Computed values

| compound | symmetry | system | method | remark | result |
|---|---|---|---|---|---|
| ScPdGa | #187 | (11-20) surface, thickness t = 8.7 Å | r²SCAN | - | E_surf 1.63 J m-2 |
| In5SnSe6 | #8 | mid pair | PET-OMAD-S (machine-learned potential) | - | pairwise interaction energy ΔE_int (positive = repulsive) -0.081 eV |
| Ge3Te4 | #12 | (001) surface, thickness t = 12.4 Å | PET-OMat-S (machine-learned potential) | - | E_surf 0.06 J m-2 |
| CrVO4-type InPO4 | - | Hg_In, sublattice concentration 1/8 | r²SCAN | - | net magnetic moment of the simulation cell (spin only) 1 μ_B; largest atomic spin magnetic moment 0.193 μ_B |
| YMnSiN | P4/nmm | (100) surface, 5.4 Å film | PBEsol | - | E_vac − E_F 3.54 eV |
| AuI | C2/m | sheet, 1 layer | HSE06+D3(BJ) | doubtful | electron band mass 1.19 m₀ |
| Li6UO6 | #166 | (10-11) surface, thickness t = 10.3 Å | r²SCAN | - | ionization potential 4.96 eV |
| rhombohedral Bi2Se3 | #166 | Be_Bi, sublattice concentration 1/14 | r²SCAN+D3(BJ) | - | ΔE_sub 0.72 eV |